Formula & Space group & Method & Proportion of κ_lat due to intermode phonon tunnelling at 300 K (Boltzmann transport, r²SCAN+U) [%] & Mean phonon Γ/ω at 300 K (r2SCAN+U BTE) [%] \\
\hline
Fe2GaLiO8Rh2 & P2_12_12_1, No. 19 & Boltzmann equation in r2SCAN+U & 2.51 & 1.30 \\